Simulation summary

Ba2Ta2O7 (110) surface (space group C2/m), 6.2 Å thick layer; MGGAC; electron affinity 1.69 eV
Na2TiO3 (001) surface (space group C2/c), 5.0 Å thick layer; LAK; electron affinity 1.11 eV